interstitial silicon beneath the stepped Mo(321) surface, 1.8 silicon atoms per nm², in the most stable of the sites lying 2.15 to 4.3 Å under the surface
functional: rev-vdW-DF2
remark: metastable, as a structure with a displaced host atom lies over 1 eV lower
height of Si relative to the top atomic plane of the clean surface: -5.04 Å
nearest Si–Mo separation: 2.20 Å
Bader effective charge of Si: -0.02 e